DFT results

PtNi4Si10 in R-3m by LAK -> density of states within about 0.4 eV of the Fermi level 0.255 states/eV per atom